We ran r2SCAN on the (100) facet of Sc-Ru-Co compound Sc6RuCo [I4/mmm, tetragonal] (8.9 Å slab) and found that its average DOS within approximately ±0.2 eV of the Fermi level is 0.753 states/eV per atom, its spin polarisation in the vicinity of the Fermi level is 23.46 % and its largest local magnetic moment (spin contribution) is 1.462 μ_B. We ran LDA on the (10-10) facet of Ba-Rh-In compound BaRh2In [R-3m, rhombohedral] (4.0 Å slab) and found that its average DOS within approximately ±0.2 eV of the Fermi level is 0.655 states/eV per atom.